PBEsol run on HfSn2SiO8 (I-4m2, #119) finished: low-frequency dielectric constant = 17.9